DFT results

SevenNet-0 (machine-learned potential) gives monoclinic PbSi3C2Ge2 in Pm (uniaxial strain ∥ [001]: +2%) a mean atomic volume of 17.2 Å³ per atom.
PBE predicts that tetragonal ordered PbSe0.5S0.5 in P4/mmm has a mean atomic volume of 28.6 Å³ per atom.
PBEsol gives tetragonal YAg2 in I4/mmm a mean atomic volume of 20.5 Å³ per atom.
PBEsol predicts that rhombohedral ordered Ge0.75Si0.25O2 in R-3 (under biaxial strain of +1.2% in the (0001) plane) has a mean atomic volume of 8.5 Å³ per atom.